Calculated properties

Compound & Symmetry & System & Theory & Remark & Result \\
\hline
diamond cubic Si & Fd-3m & complex formed by Se on a lattice site and Se on a lattice site, charge +1, spin 1/2, about D3d symmetry, nucleus: Si with 4 Si at 2.35 to 2.37 Å, 3.74 Å from the atom with the most spin, mean of 12 alike & DD-PBE0 on HSE06 geometries & probably depends on the cell's size; sensitive to the k-mesh; the isotropic part lacks core polarization & ²⁹Si a_iso -11.5 MHz; ²⁹Si anisotropic hyperfine parameter b (with A∥ = a + 2b) -0.48 MHz \\
cubic CaF2 & - & complex formed by La at the Ca position and a missing Ca atom, lowest formation energy configuration for each q & HSE06 & the supercell may bias an open shell's anisotropy; not checked against measurements & formation energy relative to the unstrained crystal at -1.5% hydrostatic volume strain, defect charge 0 123 meV; formation energy relative to the unstrained crystal at +1.5% hydrostatic volume strain, defect charge 0 -129 meV; E_f(ε) − E_f(0) for charge state q = 0, biaxial strain ε = -2% in the (001) plane, most favorable orientation 177 meV; E_f(ε) − E_f(0) for charge state q = 0, biaxial strain ε = +2% in the (001) plane, most favorable orientation -354 meV; strain-induced shift in formation energy for the lowest-energy defect orientation, uniaxial stress along [110], -1% strain, q = 0 24 meV; strain-induced shift in formation energy for the lowest-energy defect orientation, uniaxial stress along [110], +1% strain, q = 0 -53 meV \\
alpha-Al2O3 & R-3c & Bi on Al's site, net spin 0 μB at charge 0 and 1 μB at charge -1 & DD-r2SCAN & such barriers missed their lab check, and real ones can be far lower & ΔEb for e⁻ capture (Marcus), initial charge state 0 0.02 eV \\
antiferrodistortive SrTiO3 & - & vanadium at the Ti position, charge -1, spin 1, about C1 symmetry, nucleus: Ti with 6 O at 1.84 to 2.04 Å, 3.85 Å from the atom with the most spin & r2SCAN on HSE06 geometries & not checked against measurements; some of the distortion may be the host's own & ⁴⁷Ti quadrupolar coupling constant -10.8 MHz \\
(0001) surface of β-Si3N4 bearing 6.0 OH and 6.0 NH per square nanometer & - & band of the bend of NH bonded to two Si (the higher in wavenumber of 2 such; one mode per cell) at the reacting site before the step O-H* + SiMe3(NMe2) → O-SiMe3* + HNMe2, computational cell 1.5 nm² in area & PBEsol & not checked against measurements & IR intensity per cell with the field normal to the surface 9.9 km/mol \\
interstitial Ni in amorphous HfAl2O5 & - & q = +2, cell-to-cell mean & r2SCAN & not checked against measurements; a learned potential made the glass; a lower path may be missing & activation barrier for moving 10 Å from the ground-state site 2.32 eV \\
amorphous InGaZnO_x (In/Ga/Zn molar ratio 3/2/1) & - & Ga atom (bonded to 4 O at 1.83 to 1.89 Å), pristine, quenched model 6 & HSE06 on r2SCAN geometries & such values missed their lab check; a learned potential made the glass & quadrupole interaction constant C_Q of the ⁷¹Ga nucleus -18.5 MHz \\
reaction Mo(CH2CHCH2)Cp(CO)2* + H* → Mo(CH2CHCH2)(CO)2* + CpH* on Mo(321) & - & - & RPBE//rev-vdW-DF2 & an adsorbate's ring lies on the surface, and has nearly left its metal; the barrier may be far too high, as the path may not begin at the reactant's lowest pose; only an estimate, as no saddle converged & Ea relative to separately adsorbed reactants 1.24 eV \\
gas-phase [Cu(iPr-amd)] + O ⟶ [Cu(CH3CH(CH3)NC(CH2)NCH(CH3)CH3)] + OH & - & iPr-amd: N,N'-diisopropylacetamidinate & r2SCAN-D4//ωB97X-D3(BJ) & the same calculation in ωB97M-V missed its lab check on activation energies; the saddle lies below the separated products & transition-state enthalpy relative to the separated reactants at 298 K for the triplet pathway -215.8 kJ/mol \\
surface reaction SiCl2_ad → SiCl_ad + Cl_ad on Si-terminated Mo3Si(110) in the presence of 14.8 coadsorbed N per nm² & - & slab area 1.35 × 10⁻¹⁴ cm² per cell & rev-vdW-DF2 & this method missed its lab check on clean surfaces' barriers; the surface itself rearranges; the layer has a lower arrangement that the search missed; may include a further rebuilding of the surface & reaction barrier measured from the adsorbed reactant 0.69 eV \\
amorphous indium-gallium oxide (1:2 In:Ga) & - & O atom (bonded to 1 In and 3 Ga; 3.64 Å from the defect) at an O vacancy holding two H (charge 0; as two H on metals; the missing O was bonded to 1 In and 2 Ga; nearest metals Ga at 2.0 Å, Ga at 2.2 Å, In at 2.3 Å, Ga at 2.8 Å and Ga at 3.5 Å) & LAK on r2SCAN geometries & such values missed their lab check; a learned potential made the glass & ¹⁷O quadrupole coupling C_Q (eQV_zz/h) 1.12 MHz \\
bare AlN(10-10) & - & ordered monolayer of the phosphonic acid C11H25O3P (R-PO(OH)2 → RPO3H* + H*, R = undecyl, H* on a surface anion), 3.24 molecules per nm², 1 per cell & rev-vdW-DF2 & not checked against measurements; protons moved, so the layer isn't quite the equation's product & energy change per molecule on reaction of the gas with the uncoated surface (negative if energy is released) -7.29 eV; area-normalised energy of reaction between the uncoated substrate and the vapour (negative when exothermic) -23.6 eV/nm² \\
Al diffusing along the (10-12)[1-210] STGB of hcp Ru & - & - & r2SCAN & this method missed its lab check; may depend on the cell's width & Al interstitial(cy) migration barrier along [10-1-1] 1.59 eV \\
As diffusion in bulk fcc Ir & - & - & PBEsol & the same calculation in r2SCAN missed its lab check & energy of substitutional As above the most favourable As configuration there 0.00 eV; energy of the As_Ir–V_Ir pair relative to the most stable As state there 1.32 eV \\
pristine (001) facet of C54-type TiSi2 & - & Cl atom (bonded to Ti of the surface; one of 3 alike) of reacted PCl3 (split into P (on Si and Ti) and 3 × Cl (on Ti)), adsorbate coverage of 0.64 per nm² & r2SCAN on r2SCAN+rVV10 geometries & the thin slab distorts; the surface is metastable, as it has a lower form; other products may be lower & ground-state partial charge on Cl from Bader analysis -0.64 e; final-state Bader charge of Cl, including the core-hole charge -0.03 e; ΔN_Bader of the adsorbate (core-hole state minus ground state, overestimates charge transfer) 0.50; spread of initial-state Cl 2p3/2 binding-energy shifts over like sites (maximum minus minimum) 0.07 eV \\
amorphous InGaZnO_x (In/Ga/Zn molar ratio 5/1/6) & - & O atom (of a hydroxyl; neighbours In at 2.23 Å (which has 6 O), In at 2.30 Å (6 O), In at 2.48 Å (6 O); H at 0.974 Å; 0.97 Å from the defect) at interstitial H (charge +1; as a hydroxyl; nearest metals In at 2.6 Å, Zn at 2.7 Å, In at 2.8 Å, In at 2.8 Å and Ga at 2.9 Å) & r2SCAN & not checked against measurements; a learned potential made the glass; without the cell's charged background, about 0.2 eV higher per unit of positive charge; with the core hole its sign may differ & initial-state contribution to the O 1s binding energy shift from the average over O atoms in the defect-free film 0.71 eV; initial-state ΔBE(O 1s) vs. the same atom without the defect 0.94 eV \\